Computed values

COOH* dissociation to CO2* + H* at the (10-11) surface of ruthenium; optB88-vdW//rev-vdW-DF2 (remark: the same calculation in rev-vdW-DF2 missed its lab check); barrier height from the adsorbed reactant to the transition state 0.83 eV